DFT results

Crystal; Symmetry; Case; Theory; Remark; Result
ruthenium; Fm3̄m, No. 225; Y_Ru at the (111) intrinsic stacking fault; RPBE on rescaled r²SCAN geometries (VASP); not checked against measurements; "segregation energy (on the site nearest the fault plane, negative if bound) 0.830 eV; segregation energy (on the lowest site near the fault, negative if bound) -0.104 eV"
Ga₂O₃ in the amorphous state; -; reaction Ga-O + H2O → Ga-OH + H-O of one molecule with one Ga-O bond, attack on Ga bonded to 4 O, cleaving one typical 1.84 Å bond to O that links 3 Ga, at 114° and 114° to that bond; r²SCAN on r²SCAN+rVV10 geometries; "barely checked against measurements; a learned potential made the glass; other bonds change too; probably about 0.2 eV too low, to judge by coupled cluster on molecules; the search is unsure in glasses with a metal; the attacked bond doesn't fully break"; "transition-state energy (relative to the free gas and the empty glass) 2.09 eV; activation barrier (from the molecule's lowest state beside the bond) 1.45 eV"
bare W(110); -; ordered monolayer of the alkyne C20H38 (R-C≡CH → RCC* + ½ H2, R = octadecyl), 3.54 molecules per nm², 1 per cell; rev-vdW-DF2; -; "number of gauche bonds in the tails 0 per cell; mean number of bonds to the surface 6 per molecule; mean bond length from the molecule's C to the surface's W 2.22 Å"
4H-silicon carbide; -; As-for-Si substitution next to the H interstitial, 4H polytype, charge +1, spin 1/2, on the quasi-cubic site of Si, about Cs symmetry, nucleus: C with 1 H at 1.13 Å and 3 Si at 1.87 to 1.88 Å, 2.38 Å from the atom with the most spin; r²SCAN on HSE06 geometries; this charge is never the stable one; net spin on the atom (in its Voronoi cell) 0.064 electrons